Computed values

Task: estimate the ωB97M-V//r2SCAN+rVV10 result for the reaction La* + 3 F* + 2 CH3OH(g) → La vacancy + LaF(OCH3)2(g) + 2 HF(g) at a top La atom (originally bonded to 9 F) on (0001) LaF3 (A = 1.33 nm² per surface cell) (remark: r2SCAN+rVV10 missed its lab check on which materials etch).
Answer: energy change of the overall reaction per etched atom 7.79 eV

Task: estimate the rev-vdW-DF2//r2SCAN+rVV10 result for the reaction Ga* + 3 F* + Hhfac(g) → Ga vacancy + GaF2(hfac)(g) + HF(g) at a top Ga atom (originally bonded to 6 F) on GaF3(01-12) at its sixfold site (2.01 nm² cell) (remark: r2SCAN+rVV10 missed its lab check on which materials etch).
Answer: energy change of the overall reaction per etched atom 2.94 eV

Q: What does r2SCAN+rVV10 give for the reaction Al* + 3 F* + 3 SiBr4(g) → Al vacancy + AlBr3(g) + 3 SiFBr3(g) at a top Al atom (originally bonded to 3 F and 3 O) on fluorinated α-Al2O3 (0001) surface with an F coverage of 10.2 nm⁻² (rebuilt surface structure, A_cell = 1.37 nm²) (remark: this method missed its lab check on which materials etch; the starting site has a lower form; the surface has many rebuilt forms, and lower ones may exist)?
A: The energy change of the overall reaction per etched atom is 3.75 eV.

Task: estimate the HSE06-D3(BJ)//r2SCAN+rVV10 result for the etch reaction AlF3(s) + 3 H(Me2amd)(g) → Al(Me2amd)3(g) + 3 HF(g) (Me2amd = N,N'-dimethylacetamidinate) of AlF3 bulk phase in R-3c (remark: only r2SCAN+rVV10 has a lab check's verdict).
Answer: energy change of the overall reaction per etched atom 3.87 eV

Task: estimate the HSE06-D3(BJ)//r2SCAN+rVV10 result for the reaction Mg* + 2 F* + 2 HNMe2(g) → Mg vacancy + Mg(NMe2)2(g) + 2 HF(g) at a top Mg atom (originally bonded to 5 F) on MgF2(110) (1.58 nm² cell) (remark: r2SCAN+rVV10 missed its lab check on which materials etch).
Answer: energy change of the overall reaction per etched atom 8.73 eV

Q: What does RPBE//r2SCAN+rVV10 give for the reaction Zr* + 4 F* + 4 HCOOH(g) → Zr vacancy + Zr(HCOO)4(g) + 4 HF(g) at a top Zr atom (originally bonded to already come out onto the surface, 6.4 Å from its site, and has 6 F) on fluorinated monoclinic ZrO2(-111) surface at a F coverage of 18.0 nm⁻² (rebuilt surface structure, A_cell = 1.33 nm²) (remark: r2SCAN+rVV10 missed its lab check on which materials etch; the surface has many rebuilt forms, and lower ones may exist; the surface is metastable, as it has a lower form)?
A: The energy change of the overall reaction per etched atom is 2.75 eV.

Task: estimate the HSE06-D3(BJ)//r2SCAN+rVV10 result for the reaction Ni* + 2 Cl* + CNCH3(g) → Ni vacancy + NiCl2(CNCH3)(g) at a top Ni atom (originally bonded to 5 Cl) on (10-14) NiCl2 (A = 1.44 nm² per surface cell) (remark: not checked against measurements; another spin state is close in energy).
Answer: energy change of the overall reaction per etched atom 2.07 eV

Task: estimate the RPBE//r2SCAN+rVV10 result for the reaction Sn* + 4 F* + Sn(acac)2(g) → Sn vacancy + SnF3(acac)(g) + SnF(acac)(g) at a top Sn atom (originally bonded to 5 O and 1 F) on fluorinated rutile SnO2(110) slab with 9.3 surface F per nm² (A = 1.29 nm² per surface cell) (remark: r2SCAN+rVV10 missed its lab check on which materials etch; sensitive to the slab's thickness).
Answer: energy change of the overall reaction per etched atom 1.96 eV

Task: estimate the ωB97M-V//r2SCAN+rVV10 result for the etch reaction NiF2(s) + CH4(g) → NiF(CH3)(g) + HF(g) of NiF2 bulk phase in P42/mnm (remark: only r2SCAN+rVV10 has a lab check's verdict).
Answer: energy change of the overall reaction per etched atom 4.73 eV

Task: estimate the RPBE//r2SCAN+rVV10 result for the etch reaction 1/2 Ga2O3(s) + 3 HCl(g) + 2 CO(g) → GaCl3(CO)2(g) + 1.5 H2O(g) of bulk Ga2O3 in C2/m (remark: only r2SCAN+rVV10 has a lab check's verdict).
Answer: energy change of the overall reaction per etched atom -1.15 eV

Q: What does RPBE//r2SCAN+rVV10 give for the reaction Zn* + 2 HCl(g) + 2 THF(g) → Zn vacancy holding 2 H + ZnCl2(THF)2(g) at a top Zn atom (originally bonded to 3 O) on pristine wurtzite ZnO(10-10) (A = 1.34 nm² per surface cell) (remark: not checked against measurements)?
A: The energy change of the overall reaction per etched atom is -2.14 eV.

Q: What does RPBE//r2SCAN+rVV10 give for the reaction Zr* + 4 F* + 2 SiBr4(g) → Zr vacancy + ZrF2Br2(g) + 2 SiFBr3(g) at a top Zr atom (originally bonded to 6 F) on ZrF4 (β polymorph), (100) surface (A = 1.54 nm² per surface cell) (remark: r2SCAN+rVV10 missed its lab check on which materials etch)?
A: The energy change of the overall reaction per etched atom is 0.20 eV.

Task: estimate the rev-vdW-DF2//r2SCAN+rVV10 result for the reaction In* + 3 F* + 3 Zn(C2H5)2(g) → In vacancy + In(C2H5)3(g) + 3 ZnF(C2H5)(g) at a top In atom (originally bonded to 6 F) on (01-12) InF3 (A = 1.17 nm² per surface cell) (remark: r2SCAN+rVV10 missed its lab check on which materials etch).
Answer: energy change of the overall reaction per etched atom 3.22 eV

Q: What does ωB97M-V//r2SCAN+rVV10 give for the reaction Hf* + 4 F* + Hhfac(g) → HfF3(hfac)(g) + HF(g) at the added Hf atom (originally bonded to 6 F) on HfF4(100) with a single extra HfF4 formula unit (A = 1.52 nm² per surface cell) (remark: r2SCAN+rVV10 missed its lab check on which materials etch)?
A: The energy change of the overall reaction per etched atom is 1.99 eV.

Task: estimate the r2SCAN+rVV10 result for the reaction In* + 3 F* + 3 CH4(g) → In vacancy + In(CH3)3(g) + 3 HF(g) at a top In atom (originally bonded to 3 O and 3 F) on fluorinated In2O3(111) surface of the bixbyite phase at a F coverage of 3.4 nm⁻² (A = 1.78 nm² per surface cell) (remark: this method missed its lab check on which materials etch).
Answer: energy change of the overall reaction per etched atom 9.39 eV

Q: What does HSE06-D3(BJ)//r2SCAN+rVV10 give for the reaction Zr* + 4 F* + 2 HCl(g) → Zr vacancy + ZrF2Cl2(g) + 2 HF(g) at a top Zr atom (originally bonded to 6 F) on ZrF4 in the amorphous phase (A = 1.39 nm² per surface cell) (remark: r2SCAN+rVV10 missed its lab check on which materials etch; one site of one small amorphous model)?
A: The energy change of the overall reaction per etched atom is 3.02 eV.

Task: estimate the r2SCAN+rVV10 result for the reaction Sc* + 3 F* + 2 NH3(g) → Sc vacancy + ScF3(NH3)2(g) at a top Sc atom (originally bonded to 5 F) on fivefold-coordinated site on ScF3(100) (A = 1.62 nm² per surface cell) (remark: not checked against measurements; the vacancy's form may be peculiar to r2SCAN+rVV10).
Answer: energy change of the overall reaction per etched atom 2.82 eV

Q: What does r2SCAN+rVV10 give for the reaction Hf* + 4 F* + 2 Hdmae(g) → Hf vacancy + HfF2(dmae)2(g) + 2 HF(g) (dmae = 2-dimethylaminoethoxide) at a top Hf atom (originally bonded to already come out onto the surface, 6.3 Å from its site, and has 6 F) on fluorinated monoclinic HfO2(-111), with 18.3 F per nm² (in a rebuilt form of the surface, 1.31 nm² cell) (remark: this method missed its lab check on which materials etch; the last uptake includes an O atom's return to its site; the surface has many rebuilt forms, and lower ones may exist; the surface is metastable, as it has a lower form)?
A: The energy change of the overall reaction per etched atom is 2.45 eV.

Task: estimate the HSE06-D3(BJ)//r2SCAN+rVV10 result for the etch reaction CoCl2(s) + HNMe2(g) → CoCl(NMe2)(g) + HCl(g) of bulk CoCl2 in R-3m (remark: only r2SCAN+rVV10 has a lab check's verdict).
Answer: energy change of the overall reaction per etched atom 3.36 eV

Q: What does ωB97M-V//r2SCAN+rVV10 give for the reaction Al* + 3 F* + 2 SiBr4(g) → Al vacancy + AlFBr2(g) + 2 SiFBr3(g) at a top Al atom (originally bonded to 4 F and 2 O) on AlOF in the amorphous phase (rebuilt surface structure, A_cell = 1.39 nm²) (remark: r2SCAN+rVV10 missed its lab check on which materials etch; one site of one small amorphous model)?
A: The energy change of the overall reaction per etched atom is 4.76 eV.